Computed values

As<sub>15</sub>CuGa<sub>15</sub>I (space group Cm, #8) by r2SCANh -> E<sub>form</sub> -0.42 eV per atom